RbCu3S2 [C2/m] / r2SCAN+rVV10 / density ρ: 5.18 g/cc / E_hull (compound itself excluded from the hull): 18 meV atom⁻¹ / cohesion energy: 3.80 eV/atom